{"formula": "Ru(10-10) with 1.1 Cl/nm² on the terrace", "case": "etch step *RuCl3 + *Cl → RuCl4(g) (the Ru is an adatom, and takes Cl from the terrace), 0.92 nm² cell", "xc": "r²SCAN+rVV10", "remark": "not checked against measurements; a structure isn't fully relaxed; r2SCAN+rVV10's magnetism here may be an artefact; the open-shell product is less sure", "overall barrier height with desorption, max(Ej − Ei) for state j after state i [eV]": 8.42}